Calculated properties

## C14H12N2O4 (space group P-1)
r²SCAN+rVV10 results
average C Bader charge: 0.38 e
average H Bader charge: 0.19 e
average O Bader charge: -1.24 e
average N Bader charge: -1.34 e

## Cs2ZrIBr5 (space group I4mm)
r²SCAN+rVV10 results
average Cs Bader charge: 0.86 e
average Zr Bader charge: 2.24 e
average I Bader charge: -0.61 e
average Br Bader charge: -0.67 e

## triclinic ScCo3Cs2F12 (space group P-1)
r²SCAN+U results
average Cs Bader charge: 0.95 e
average Co Bader charge: 1.71 e
average Sc Bader charge: 2.25 e
average F Bader charge: -0.77 e

## monoclinic FeZnF5 (space group P2_1/c)
r²SCAN+U results
average Zn Bader charge: 1.55 e
average Fe Bader charge: 2.17 e
average F Bader charge: -0.74 e

## rhombohedral AmRb2Te3O12 (space group R-3m)
r2SCAN meta-GGA results
average Rb Bader charge: 0.92 e
average Am Bader charge: 2.45 e
average Te Bader charge: 3.49 e
average O Bader charge: -1.23 e

## monoclinic In2Ni4Ca3 (space group C2/m)
r2SCAN meta-GGA results
average Ca Bader charge: 1.34 e
average Ni Bader charge: -0.81 e
average In Bader charge: -0.39 e

## CaYB12 (space group P4/mmm)
r2SCAN meta-GGA results
average Ca Bader charge: 1.55 e
average Y Bader charge: 1.96 e
average B Bader charge: -0.29 e

## rhombohedral UHIBr (space group R3m)
r²SCAN+rVV10 results
average U Bader charge: 1.85 e
average H Bader charge: -0.61 e
average I Bader charge: -0.57 e
average Br Bader charge: -0.66 e